Computed values

1. AsLiTe$_2$ (I4$_1$/amd, No. 141): HSE06 calculated E$_g$ 0.00 eV